With r2SCAN+rVV10, we obtain for the band of the antisymmetric Si-O stretch of O bonded to two Si (one mode per cell) at the reacting site before the step O-SiMe3* + AlCl3 → O-AlCl2* + SiMe3Cl (earlier: SiMe3(NMe2) binds at O-H and loses NMe2 as HNMe2) on α-cristobalite SiO2(101) with 4.9 single silanols per nm² (1.6 nm² cell) (remark: not checked against measurements) an IR intensity per cell with the field normal to the surface of 410 km/mol.